First-principles data

Q: What does OFR2 give for Hf6ZrNbN8 in C2, no. 5 (remark: doubtful: it includes the strain energy of another functional's geometry)?
A: The energy of mixing from Hf3NbN4 and Hf3ZrN4 in the C2/c structure is -1.022 meV/atom.